Computed values

- trigonal Li2LaScHg2Sb4 (P-3m1, no. 164), temperature: 300, bands: hse06, doping: 20: Boltzmann transport in two models of scattering (r²SCAN's bands fitted to HSE06's, with spin-orbit coupling) two-signed Seebeck coefficient at 300 K 0.0 μV/K